First-principles data

the gas-phase dissociative electron attachment e⁻ + TaF5(PH3) → TaF4(PH3)⁻ (as loosely held pieces) + F was studied in CCSD(T)//ωB97X-D3(BJ) (remark: not checked against measurements), where its thermochemical threshold energy at 0 K equals 4.41 eV.
Within r²SCAN-D4//ωB97X-D3(BJ), the gas-phase dissociative electron attachment e⁻ + Sc(OH)(OiPr)2 → Sc(OH)(OiPr) + OiPr⁻ (remark: not checked against measurements) is found to have a thermochemical threshold energy at 0 K of 3.12 eV.
the gas-phase ion-pair formation e⁻ + NbCl5(NMe3) → NbCl4(NMe3)⁺ + Cl⁻ + e⁻ was studied in r²SCAN-D4//ωB97X-D3(BJ) (remark: not checked against measurements), where its thermochemical threshold energy at 0 K equals 6.36 eV.
Within PBE0-D3(BJ)//ωB97X-D3(BJ), the gas-phase dissociative ionization e⁻ + Co(acac)(CO) → Co(CO) + acac⁺ (rearranged) + 2 e⁻ (acac: acetylacetonato) (remark: not checked against measurements) is found to have a thermochemical threshold energy at 0 K of 12.90 eV.
the gas-phase dissociative ionization e⁻ + La(NH2)(NEtMe)2 → La(NH2)(NEtMe) + NEtMe⁺ (rearranged) + 2 e⁻ was studied in ωB97M-V//ωB97X-D3(BJ) (remark: not checked against measurements), where its thermochemical threshold energy at 0 K equals 8.69 eV.
the gas-phase dissociative ionization e⁻ + P(NH2)(NHtBu)2 → P(NH2)(NHtBu)⁺ + NHtBu + 2 e⁻ was studied in PBE0-D3(BJ)//ωB97X-D3(BJ) (remark: not checked against measurements), where its thermochemical threshold energy at 0 K equals 8.69 eV.
Within r²SCAN-D4//ωB97X-D3(BJ), the gas-phase dissociative ionization e⁻ + ZnEt(SMe) → ZnEt + SMe⁺ (rearranged) + 2 e⁻ (remark: not checked against measurements) is found to have a thermochemical threshold energy at 0 K of 11.21 eV.
Within CCSD(T)//ωB97X-D3(BJ), the gas-phase dissociative ionization e⁻ + Zr(NH2)3(NMe2) → Zr(NH2)2(NMe2)⁺ + NH2 + 2 e⁻ (remark: not checked against measurements) is found to have a thermochemical threshold energy at 0 K of 9.81 eV.
Within B2GP-PLYP-D3(BJ)//ωB97X-D3(BJ), the gas-phase dissociative electron attachment e⁻ + Se(NH2)(NHtBu) → Se(NH2) + NHtBu⁻ (remark: not checked against measurements) is found to have a thermochemical threshold energy at 0 K of 1.43 eV.
the gas-phase ion-pair formation e⁻ + HNMe2 → NMe2⁺ (rearranged) + H⁻ + e⁻ (parent molecule: dimethylamine) was studied in r²SCAN-D4//ωB97X-D3(BJ) (remark: not checked against measurements), where its thermochemical threshold energy at 0 K equals 9.00 eV.
Within CCSD(T)//ωB97X-D3(BJ), the gas-phase dissociative electron attachment e⁻ + TiCpBr2 → TiBr2 + Cp⁻ (remark: not checked against measurements; some of this molecule's thresholds have a large triples correction) is found to have a thermochemical threshold energy at 0 K of 2.47 eV.
the gas-phase dissociative electron attachment e⁻ + RuH(hfac)(CO)2 → RuH(hfac)(CO)⁻ + CO (hfac: hexafluoroacetylacetonato) was studied in ωB97M-V//ωB97X-D3(BJ) (remark: not checked against measurements), where its thermochemical threshold energy at 0 K equals -0.20 eV.
the gas-phase dissociative ionization e⁻ + FeCpEt(CO)2 → FeCpEt(CO)⁺ + CO + 2 e⁻ was studied in B2GP-PLYP-D3(BJ)//ωB97X-D3(BJ) (remark: not checked against measurements; spin-contaminated), where its thermochemical threshold energy at 0 K equals 9.00 eV.
the gas-phase dissociative ionization e⁻ + Fe(chd)(CO)3 → Fe(CO)3 + chd⁺ + 2 e⁻ (chd: 1,3-cyclohexadiene) was studied in r²SCAN-D4//ωB97X-D3(BJ) (remark: not checked against measurements; the double hybrid and the other functionals disagree), where its thermochemical threshold energy at 0 K equals 10.46 eV.
Within PBE0-D3(BJ)//ωB97X-D3(BJ), the gas-phase dissociative ionization e⁻ + Hf(NMe2)3 → Hf(NMe2)2 + NMe2⁺ (rearranged) + 2 e⁻ (remark: not checked against measurements) is found to have a thermochemical threshold energy at 0 K of 9.64 eV.
Within r²SCAN-D4//ωB97X-D3(BJ), the gas-phase dissociative electron attachment e⁻ + ScCp2Br → ScCpBr⁻ + Cp (remark: not checked against measurements; a ground state's spin is unsure) is found to have a thermochemical threshold energy at 0 K of 3.31 eV.
Within CCSD(T)//ωB97X-D3(BJ), the gas-phase ion-pair formation e⁻ + La(OH)(OEt)2 → La(OEt)2⁺ + OH⁻ + e⁻ (remark: not checked against measurements) is found to have a thermochemical threshold energy at 0 K of 8.10 eV.
Within CCSD(T)//ωB97X-D3(BJ), the gas-phase dissociative electron attachment e⁻ + AgCl(PMe3) → AgCl⁻ + PMe3 (remark: not checked against measurements) is found to have a thermochemical threshold energy at 0 K of 0.38 eV.
Within CCSD(T)//ωB97X-D3(BJ), the gas-phase dissociative ionization e⁻ + InMe2(nBu) → InMe2⁺ + nBu + 2 e⁻ (remark: not checked against measurements) is found to have a thermochemical threshold energy at 0 K of 8.45 eV.
the gas-phase dissociative electron attachment e⁻ + SiMe3(OtBu) → SiMe2(OtBu) + CH3⁻ was studied in CCSD(T)//ωB97X-D3(BJ) (remark: not checked against measurements), where its thermochemical threshold energy at 0 K equals 3.90 eV.
Within PBE0-D3(BJ)//ωB97X-D3(BJ), the gas-phase dissociative ionization e⁻ + Se(NH2)(NHtBu) → Se(NH2)⁺ + NHtBu + 2 e⁻ (remark: not checked against measurements) is found to have a thermochemical threshold energy at 0 K of 10.70 eV.
the gas-phase dissociative ionization e⁻ + GeCl2(NMe2)2 → GeCl2(NMe2) + NMe2⁺ (rearranged) + 2 e⁻ was studied in B2GP-PLYP-D3(BJ)//ωB97X-D3(BJ) (remark: not checked against measurements), where its thermochemical threshold energy at 0 K equals 8.80 eV.
Within r²SCAN-D4//ωB97X-D3(BJ), the gas-phase ion-pair formation e⁻ + BMe2(Me-amd) → BMe2⁺ + Me-amd⁻ + e⁻ (Me-amd: N,N'-dimethylacetamidinato) (remark: not checked against measurements) is found to have a thermochemical threshold energy at 0 K of 9.30 eV.
Within B2GP-PLYP-D3(BJ)//ωB97X-D3(BJ), the gas-phase dissociative ionization e⁻ + W(vtms)(CO)4 → W(vtms)(CO)3⁺ + CO + 2 e⁻ (vtms: vinyltrimethylsilane) (remark: not checked against measurements) is found to have a thermochemical threshold energy at 0 K of 8.83 eV.